DFT results

| formula | space group | system | functional | remark | result |
|---|---|---|---|---|---|
| rhombohedral CaPbF6 | R-3 | - | GGA-PBEsol | doubtful: it relaxed to a cell whose proportions differ from the given one's by over 8% | lowest optical phonon at the zone centre (negative if imaginary) 59.43 cm⁻¹; mean electronic relative permittivity 2.178; long-wavelength refractive index (mean over directions) 1.476; birefringence (extraordinary less ordinary index) 0.008 |
| CaPtH2 | R-3m | - | GGA-PBEsol | - | lowest optical phonon at the zone centre (negative if imaginary) 125.3 cm⁻¹ |
| cubic Ba2PSbO6 | Fm-3m | - | r2SCAN meta-GGA | - | lowest optical phonon at the zone centre (negative if imaginary) -161.3 cm⁻¹ |
| triclinic KVOBr3Cl | P1 | - | r2SCAN+rVV10 | - | lowest optical phonon at the zone centre (negative if imaginary) 66.37 cm⁻¹ |
| tetragonal BaSiN2 | I-42d | (110) in-plane biaxial strain of +0.8% | GGA-PBEsol | - | lowest optical phonon at the zone centre (negative if imaginary) 72.15 cm⁻¹; mean electronic relative permittivity 6.192; long-wavelength refractive index (mean over directions) 2.488 |
| cubic Rb2CaMgF6 | Fm-3m | at 4.5 GPa | r2SCAN meta-GGA | - | lowest optical phonon at the zone centre (negative if imaginary) 86.19 cm⁻¹ |
| tetragonal Nb4Co3Ir | I4/mmm | - | HSE06 hybrid DFT | - | lowest optical phonon at the zone centre (negative if imaginary) -32.91 cm⁻¹ |
| monoclinic CaLaLiS3 | C2/m | - | PET-MAD-S 1.6 (machine-learned potential) | - | lowest optical phonon at the zone centre (negative if imaginary) 67.42 cm⁻¹ |